P on the Ni site at the (011) twin boundary in MnP-type NiSi, segregant areal density 1.51 nm^-2
functional: r2SCAN meta-GGA
shortest P-Si distance: 2.26 Å
shortest P-Ni distance: 2.38 Å
Bader charge of the P solute: -1.45 e
expansion normal to the boundary, relative to the clean one: 0.12 Å

substitutional P (on Ti) at the (131) twin interface in Strukturbericht C54 TiSi2, 1.37 nm⁻² solute, setting a < b < c
functional: r2SCAN meta-GGA
shortest P-Si distance: 2.43 Å
shortest P-Ti distance: 2.47 Å
Bader charge of the P solute: -1.14 e
expansion normal to the boundary, relative to the clean one: 0.00 Å